With r2SCAN+rVV10, we obtain for a freestanding (110)-oriented tetragonal ZrO2 (P42/nmc) thin film with a thickness of 6 cation layers (indexing cell: 3.6 × 3.6 × 5.2 Å, in-plane lattice: relaxed, reference area: as cut, surfaces: bare) (remark: not checked against measurements) a mean QTAIM charge of the cations in cation plane 1 from the surface (top and bottom averaged) of 2.60 e, a mean QTAIM charge of the cations in cation plane 2 from the surface (top and bottom averaged) of 2.68 e and a mean QTAIM charge of the cations in cation plane 3 from the surface (top and bottom averaged) of 2.68 e.
With r2SCAN+rVV10, we obtain for a free-standing (101) film of 8 cation layers cut from polar orthorhombic (Pca21) HfO2 (polar axis c, 1×2 cell, with 1 × (O²⁻ added on the positive face and O²⁻ taken off on the negative face) per 73 Å² cell) (remark: not checked against measurements) a mean Bader charge of the cations in cation layer 1 from the face the polarization points toward of 2.57 e, a mean Bader charge of the cations in cation layer 2 from the face the polarization points toward of 2.64 e, a mean Bader charge of the cations in cation layer 3 from the face the polarization points toward of 2.66 e, a mean Bader charge of the cations in cation layer 4 from the face the polarization points toward of 2.66 e, a mean Bader charge of the cations in cation layer 5 from the face the polarization points toward of 2.66 e and a mean Bader charge of the cations in cation layer 6 from the face the polarization points toward of 2.66 e.